DFT results

We ran r²SCAN+rVV10 on the reaction Al(CH3)2* → AlCH3* + CH3* (decomposition of an adsorbed fragment; the group's CH3 moves to a surface In atom that is bonded to its site, and its Al atom bonds to a surface P atom that is two bonds from its site) at two bonded surface atoms (In-CH3 and P-Al(CH3)2) on otherwise clean InP(110) (1.47 nm² cell) (remark: the surface rearranged as it relaxed) and found that its Bader charge of the reacting P atom at the transition state is -1.34 e, its Bader charge of the reacting In atom at the transition state is 0.96 e, its Bader charge of the reacting Al atom at the transition state is 2.24 e and its Bader charge of the reacting C atom at the transition state is -0.44 e.

We ran r²SCAN+rVV10 on the reaction PH3(g) → PH2* + H* (dissociative adsorption; PH2 goes to the In rest atom and H to the In adatom) at an adatom and the nearest rest atom (bare In and bare In) on clean InN(0001) with a 2×2 In-adatom reconstruction (1.30 nm² cell) (remark: its electronic state is in doubt) and found that its Bader charge of the reacting P atom at the transition state is 0.81 e and its Bader charge of the reacting H atom at the transition state is -0.16 e.